DFT results

Compound; Symmetry; System; Theory; Remark; Formation energy [eV]
tetragonal AuCs5O2Se; P4/mmm; neutral antisite Au on the Se sublattice (AuSe), pure-element reservoirs, 36-atom supercell; PET-OMat-S (machine-learned potential); -; 2.53
Sc3Rh2Ag; P4/mmm; neutral Sc vacancy (13-fold site), 24-atom cell, from the pure elements; DFT-r2SCAN; doubtful; 2.58
tetragonal CuHg2GaSe4 (copper mercury gallium selenide); I-42m; neutral vacant Se site (VSe), pure-element reservoirs, 32-atom supercell; SCAN+rVV10; doubtful: it includes the strain energy of another functional's geometry; 2.04
monoclinic Cs2Tl3Br5 (cesium thallium bromide); C2/m; neutral F interstitial (F_i), pure-element reservoirs, 30-atom supercell; DFT-r2SCAN; -; -1.51
rhombohedral ZrNb2N3 (zirconium niobium nitride); R32; neutral vacant Nb site (VNb) (site 1 of 2), pure-element reservoirs, 48-atom supercell; DFT-r2SCAN; -; 3.40
orthorhombic Y5Ni2Bi intermetallic; Fmmm; neutral antisite Ni on the Y sublattice (NiY) (14-fold site), pure-element reservoirs, 32-atom supercell; DFT-r2SCAN; -; 0.31
trigonal La3N2S; P-3m1; neutral vacant N site (VN), pure-element reservoirs, 24-atom supercell; SCAN+rVV10; doubtful: it includes the strain energy of another functional's geometry; 4.06
monoclinic ordered Sn0.1875Ge0.1875Si0.625; Cm; neutral Sn self-interstitial (Sn_i), pure-element reservoirs, 32-atom supercell; DFT-r2SCAN; -; 3.56